r2SCAN+rVV10 run on otherwise clean (10-10) surface of β-Si3N4 at an adsorbed HBr coverage of 6.8 nm⁻², 1.32 nm² surface cell (remark: a rebuilt layer, which a real surface needn't reach; from a provisional projection) finished: mean ICOHP for H-N pairs where the added H binds to 1 N = -8.80 eV, mean H-N bond order (ICOBI) for added H bonded to 1 N = 0.83